Computed values

Q: What does DFT-PBE give for ferric antimonate in F222 (+2.4% (100) biaxial strain, out-of-plane dimension fixed)?
A: The E_strained − E_unstrained is 14.48 meV per atom and the average in-plane stress (tensile positive) is 7.117 GPa.

Q: What does PET-MAD-S 1.6 (machine-learned potential) give for Hf3CN2 in P-3m1 (-1.6% equibiaxial strain in (0001))?
A: The E_strained − E_unstrained is 8.162 meV per atom and the average in-plane stress (tensile positive) is -6.977 GPa.

Task: estimate the MACE-MPA-0 (machine-learned potential) result for Nb5N6 in P6_3/mcm (-1.5% equibiaxial strain in (0001)).
Answer: E_strained − E_unstrained 9.214 meV per atom and average in-plane stress (tensile positive) -8.884 GPa

Q: What does PW91 give for Al3P2As in P3m1 (-1.6% equibiaxial strain in (0001))?
A: The E_strained − E_unstrained is 6.207 meV per atom and the average in-plane stress (tensile positive) is -2.924 GPa.

Q: What does SevenNet-l3i5 (machine-learned potential) give for Sr2ZrRuO6 in P4/mmm (-1.5% [001] uniaxial strain)?
A: The E_strained − E_unstrained is 2.499 meV per atom and the uniaxial stress σ (positive in tension) is -3.924 GPa.

Q: What does MACE-MPA-0+D3(BJ) (machine-learned potential) give for Ga4Al4N7P in Cm (-1.2% equibiaxial strain in (010))?
A: The E_strained − E_unstrained is 3.258 meV per atom and the average in-plane stress (tensile positive) is -3.654 GPa.

Q: What does MEAM (force field) give for CoCu in P3m1 (-0.5% equibiaxial strain in (0001))?
A: The E_strained − E_unstrained is 0.562 meV per atom and the average in-plane stress (tensile positive) is -1.583 GPa.

Q: What does DFT-PBE give for MnNiAs2 in P-3m1 (-2.4% equibiaxial strain in (0001)) (remark: not the ground state; doubtful)?
A: The E_strained − E_unstrained is 7.364 meV per atom.

Q: What does PET-OMAD-S (machine-learned potential) give for SnCd3Se2Te2 in C2/m (+1% biaxial strain in the (001) plane)?
A: The E_strained − E_unstrained is 1.463 meV per atom and the average in-plane stress (tensile positive) is 0.915 GPa.

Task: estimate the DFT-PBEsol result for ZnSnPAs in I2_12_12_1 (-0.75% [001] uniaxial strain).
Answer: E_strained − E_unstrained 0.301 meV per atom and uniaxial stress σ (positive in tension) -0.498 GPa

Q: What does PET-MAD-S 1.6 (machine-learned potential) give for Ga5AlN4P2 in P3m1 (-3% biaxial strain in the (0001) plane)?
A: The E_strained − E_unstrained is 20.67 meV per atom and the average in-plane stress (tensile positive) is -8.329 GPa.

Q: What does TPSS give for SiC3 in P-4m2 (+4.5% (001) biaxial strain, out-of-plane dimension fixed)?
A: The E_strained − E_unstrained is 58.87 meV per atom and the average in-plane stress (tensile positive) is 23.74 GPa.

Q: What does DFT-r2SCAN give for tetragonal barium metatitanate (+2% [100] uniaxial strain)?
A: The E_strained − E_unstrained is 3.418 meV per atom and the uniaxial stress σ (positive in tension) is 4.183 GPa.

Task: estimate the PET-MAD-S 1.6+D3(BJ) (machine-learned potential) result for Ga4TeSe3 in P-3m1 (under +2.25% shear between [11-20] and [0001]).
Answer: E_strained − E_unstrained 0.343 meV per atom and tangential stress 0.187 GPa

Q: What does MACE-MPA-0 (machine-learned potential) give for B1 lithium chloride (+1.5% equibiaxial strain in (110))?
A: The E_strained − E_unstrained is 1.907 meV per atom and the average in-plane stress (tensile positive) is 1.152 GPa.

Task: estimate the MACE-MPA-0 (machine-learned potential) result for HgZnSe2 in P3m1 (-1.6% equibiaxial strain in (10-10)).
Answer: E_strained − E_unstrained 3.248 meV per atom and average in-plane stress (tensile positive) -1.194 GPa

Q: What does DFT-PBEsol give for Cu2ZnGeTe4 in I-4 (-0.8% biaxial strain in the (001) plane)?
A: The E_strained − E_unstrained is 0.757 meV per atom and the average in-plane stress (tensile positive) is -0.580 GPa.

Task: estimate the MACE-MPA-0 (machine-learned potential) result for Nb2Co3Ag in R-3m (-1% [1-100] uniaxial strain).
Answer: E_strained − E_unstrained 0.773 meV per atom and uniaxial stress σ (positive in tension) -1.778 GPa

Q: What does WC give for HfZrCSe in R3m (-2.4% equibiaxial strain in (0001))?
A: The E_strained − E_unstrained is 19.29 meV per atom and the average in-plane stress (tensile positive) is -8.013 GPa.

Task: estimate the PET-OMat-S (machine-learned potential) result for a two-dimensional structure of Bi3SbTe6 (biaxial in-plane strain ε = -1.2%).
Answer: E_strained − E_unstrained 1.868 meV per atom and mean normal membrane stress (tension positive) -0.757 N/m

Q: What does DFT-PBE give for SnSi2C3 in P3m1 (-3% biaxial strain in the (0001) plane, other dimensions held)?
A: The E_strained − E_unstrained is 32.37 meV per atom and the average in-plane stress (tensile positive) is -14.43 GPa.

Task: estimate the DFT-PBE result for SnGe2Te3 in Cm (-3% equibiaxial strain in (100)) (remark: doubtful).
Answer: E_strained − E_unstrained 17.50 meV per atom

Task: estimate the MACE-MPA-0 (machine-learned potential) result for wurtzite indium mononitride in P6_3mc (-1.5% equibiaxial strain in (0001)).
Answer: E_strained − E_unstrained 5.244 meV per atom and average in-plane stress (tensile positive) -3.522 GPa

Task: estimate the vdW-DF-cx result for Li4NaF5 in I4/mmm (under +1.12% shear between [001] and [100]).
Answer: E_strained − E_unstrained 0.172 meV per atom and tangential stress 0.502 GPa

Task: estimate the PET-OMat-S (machine-learned potential) result for A15 V3Ge (-1.5% equibiaxial strain in (001)).
Answer: E_strained − E_unstrained 3.847 meV per atom and average in-plane stress (tensile positive) -3.284 GPa

Task: estimate the DFT-PBE result for a two-dimensional structure of ScSbSeTe2 (+1% uniaxial strain along the shortest lattice vector, other dimensions fixed).
Answer: E_strained − E_unstrained 0.536 meV per atom and uniaxial membrane stress (negative in compression) 0.624 N/m

Task: estimate the PET-OMAD-S (machine-learned potential) result for VTa2NbC4 in Pmm2 (-1.5% [100] uniaxial strain).
Answer: E_strained − E_unstrained 2.814 meV per atom and uniaxial stress σ (positive in tension) -5.816 GPa

Task: estimate the DFT-PBE result for HfZrTi2O8 in Pm (+4.5% shear strain between [100] and [010]).
Answer: E_strained − E_unstrained 2.331 meV per atom and tangential stress 0.872 GPa

Task: estimate the PET-OMAD-S (machine-learned potential) result for TiRh2CuAl8 in Cmmm (-1.5% [001] uniaxial strain).
Answer: E_strained − E_unstrained 2.066 meV per atom and uniaxial stress σ (positive in tension) -2.635 GPa

Q: What does MEAM (force field) give for Fe4Co3Ni in Cmmm (-1.5% biaxial strain in the (001) plane)?
A: The E_strained − E_unstrained is 7.120 meV per atom and the average in-plane stress (tensile positive) is -6.765 GPa.

Task: estimate the DFT-PBE result for Cd4Se3Te in P3m1 (+2.4% (0001) biaxial strain, out-of-plane dimension fixed).
Answer: E_strained − E_unstrained 9.212 meV per atom and average in-plane stress (tensile positive) 2.072 GPa

Q: What does SevenNet-l3i5 (machine-learned potential) give for wurtzite AlSb in P63mc (+1% biaxial strain in the (0001) plane)?
A: The E_strained − E_unstrained is 1.527 meV per atom and the average in-plane stress (tensile positive) is 0.816 GPa.